Calculated properties

* ordered Hg0.5Zn0.5F2 in No. 13: r2SCAN meta-GGA density ρ 7.21 g/cc, energy relative to the most stable decomposition products 21 meV atom⁻¹, energy of cohesion 2.96 eV/atom
* IrN2O7 in No. 1: r²SCAN+rVV10 enthalpy of formation -0.3 eV/atom
* In3Mo8O8 in P63/m: r2SCAN meta-GGA cell volume per atom 14 Å^3/atom
* Cu3MoO3 in No. 51: r2SCAN meta-GGA net magnetic moment μ 0.0 μ_B/atom